DFT results

Within r2SCAN+rVV10, CuAlF6 (space group P21/c) is found to have a formation energy from the elements of -2.79 eV atom⁻¹.
Within BEEF-vdW, LiZrPd (space group P4/nmm) is found to have a calculated VBM–CBM gap of 0.00 eV.
Within DFT-r2SCAN, Sm3Ru4Ge13 (space group Pm-3n) is found to have a mass density of 8.07 g/cm^3, a formation energy ΔE_cp relative to the most competing phases of 70 meV/atom and a DOS(E_F) of 0.36 per eV per atom.
indium vanadate (space group I41/amd) was studied in DFT-r2SCAN, where its optical dielectric constant calculated with r2SCAN equals 4.44.
Within DFT-HSE06, SrCa3GeSi (space group Pmn21) is found to have a calculated VBM–CBM gap of 0.82 eV.
Within DFT-r2SCAN, Cr4ZrN5 (space group R-3m) is found to have a K_0 of 262 GPa.
Within DFT-r2SCAN, a TaMo4Ga(131) slab (space group Cmmm) is found to have a workfunction of 4.73 eV.
a Cd3Ga3SbSi2O14(11-21) slab (space group P321) was studied in DFT-PBEsol (remark: may be polar), where its specific surface energy equals 1.02 J m⁻².
Zr6GeTa2O18 (space group C2/c) was studied in DFT-r2SCAN, where its formation energy from the elements equals -3.37 eV atom⁻¹.
Within DFT-HSE06, Er2V2O7 (space group Fd-3m) is found to have an atomic volume of 11.1 Å³ per atom.
The (0001) surface of BiNb2S4 (space group R-3m) was studied in r2SCAN+rVV10, where its specific surface energy equals 0.23 J m⁻².
La3PrSi4O5N6 (space group P213) was studied in DFT-r2SCAN (remark: 4f moments left out), where its net spin moment equals 0.00 μB/atom.
Cs6Rb8Si4Te3F24 (space group R-3m) was studied in DFT-r2SCAN, where its shear elastic modulus equals 6 GPa and its Young's modulus equals 15 GPa.
Zr3O3N2 (space group Cmcm) was studied in G0W0@r2SCAN, where its calculated difference between the direct and fundamental G0W0 band gaps without excitonic effects equals 0.18 eV.
Within the study of doping limits (r2SCAN+rVV10, against HSE06's band edges), CdI2-type silicon disulfide is found to have a Fermi-level limit for hole doping, measured upward from the top of the valence band of 0.18 eV and an n-type Fermi-level pinning position below the conduction band edge of -1.08 eV.
Within DFT-r2SCAN, cubic perovskite barium zirconate is found to have an elongation of the equilibrium crystal shape of 1, a flatness of the Wulff construction of 1, a surface area fraction of the dominant form on the equilibrium crystal shape of 48 %, a ⟨γ⟩_Wulff of 1.28 J m⁻², a formation energy of a 5 nm nanoparticle of -3.445 eV atom⁻¹ and a sphericity of the Wulff shape of 0.95.